## VCo$_{6}$Ge$_{6}$ in P6/mmm, on the lattice of HfCo6Ge6
DFT-PBEsol results
magnetic moment: 0.10 μB/atom

## Ni$_{5}$GeS$_{2}$ in I4/mmm
r2SCAN+rVV10 results
formation energy: -0.42 eV/atom

## Sb$_{2}$OS$_{2}$ in C2/m
DFT (LDA) results
remark: doubtful: it includes the strain energy of another functional's geometry
formation energy: -0.82 eV/atom

## CoNi in C2/m
DFT-r2SCAN results
volume: 10.6 Å³/atom